{"compound": "La3ZnIn2(110) surface", "space_group": "#123", "system": "t_film = 10.6 Å", "method": "r2SCAN", "work function [eV]": 2.93}
{"compound": "HfAuCuIn(110) surface", "space_group": "#216", "system": "t_film = 6.9 Å", "method": "HSE06", "work function [eV]": 4.49}
{"compound": "TaPt2", "system": "film, in (001) orientation,, roughly 10 Å in thickness, outermost Pt sites occupied by Ni", "method": "WC", "work function [eV]": 4.24}
{"compound": "Mg2Ti4CN(11-20) surface", "space_group": "#164", "system": "t_film = 7.6 Å", "method": "PBEsol", "work function [eV]": 3.40}
{"compound": "InSbSe2", "space_group": "R-3m", "system": "(11-20) surface, 18.7 Å film", "method": "TASK", "remark": "doubtful", "work function [eV]": 3.74}
{"compound": "IrNi3CuAl5(110) surface", "space_group": "#99", "system": "t_film = 4.1 Å", "method": "PBEsol", "work function [eV]": 4.80}
{"compound": "AuAg(10-11) surface", "space_group": "#164", "system": "t_film = 9.6 Å", "method": "PBEsol+D3(BJ)", "work function [eV]": 4.89}
{"compound": "TiRu3RhAl3(110) surface", "space_group": "#99", "system": "t_film = 6.4 Å", "method": "r2SCAN", "work function [eV]": 4.68}
{"compound": "CaPdMnGe2(100) surface", "space_group": "#119", "system": "t_film = 4.1 Å", "method": "r²SCAN+rVV10", "work function [eV]": 3.57}
{"compound": "NbMo(001) surface", "space_group": "#227", "system": "t_film = 12.8 Å", "method": "PBEsol", "work function [eV]": 3.81}
{"compound": "CaMg4Ag2", "space_group": "P42/mnm", "system": "(001) surface, 9.1 Å film", "method": "LDA", "work function [eV]": 3.19}
{"compound": "La2PdIn2(110) surface", "space_group": "#12", "system": "t_film = 11.2 Å", "method": "HSE06", "work function [eV]": 2.90}
{"compound": "Ni5Ge", "system": "film, in (100) orientation,, slab thickness of about 11 Å", "method": "HSE06", "remark": "doubtful", "work function [eV]": 3.80}
{"compound": "NbRhCoGa(110) surface", "space_group": "#216", "system": "t_film = 10.7 Å", "method": "BEEF-vdW", "work function [eV]": 4.59}
{"compound": "W4Mo3(110) surface", "space_group": "#12", "system": "t_film = 8.6 Å", "method": "HSE06", "work function [eV]": 4.57}
{"compound": "LaAg2Si2(100) surface", "space_group": "#139", "system": "t_film = 6.4 Å", "method": "r2SCAN", "work function [eV]": 3.89}